Simulation summary

At the DFT-r2SCAN level, an O atom (bonded to 1 In and 2 Ga; 3.90 Å from the defect) at interstitial H (charge -1; as H on metal; nearest metals Ga at 1.6 Å, In at 2.5 Å, Ga at 2.7 Å, Ga at 2.8 Å and In at 3.5 Å) in non-crystalline In-Ga oxide of metal composition In:Ga = 1:2 (remark: such values missed their lab check; a learned potential made the glass; usually not the lowest form at this charge; includes a lasting rearrangement of the glass) shows a ¹⁷O quadrupole coupling constant (C_Q) of 3.77 MHz and an EFG asymmetry parameter η of 0.37.
According to r2SCAN with semicore states, an O atom (bonded to 3 Ga at 1.88 to 2.01 Å) in amorphous-phase Ga₂O₃ (no defects, quench #7) (remark: such values missed their lab check; a learned potential made the glass) has a ¹⁷O quadrupole coupling constant (C_Q) of 4.86 MHz.
According to HSE06 on r2SCAN geometries, an O atom (bonded to 1 In, 1 Ga and 2 Zn; 3.11 Å from the defect) at an O vacancy (charge +2; the missing O was bonded to 2 In and 1 Ga; nearest metals Ga at 2.0 Å, In at 2.2 Å, In at 2.5 Å, Ga at 3.3 Å and Zn at 3.6 Å) in amorphous multicomponent oxide with In, Ga and Zn cations in a mole ratio of 2:1:2 (remark: such values missed their lab check; a learned potential made the glass; includes a lasting rearrangement of the glass) has a ¹⁷O quadrupole coupling constant (C_Q) of 2.28 MHz.
At the LAK on r2SCAN geometries level, an O atom (bonded to 3 Ga; 2.04 Å from the defect) at interstitial H (charge -1; as a hydroxyl; nearest metals Ga at 2.3 Å, Ga at 2.8 Å, Ga at 2.8 Å, Ga at 2.8 Å and Ga at 3.2 Å) in non-crystalline In-Ga oxide of metal composition In:Ga = 1:5 (remark: such values missed their lab check; a learned potential made the glass; the structure isn't a minimum in HSE06; metals trap two of the electrons, and in HSE06 such forms are almost never as stable as charge +1; the sign means little, as η is near 1) shows a ¹⁷O quadrupole coupling constant (C_Q) of -3.48 MHz.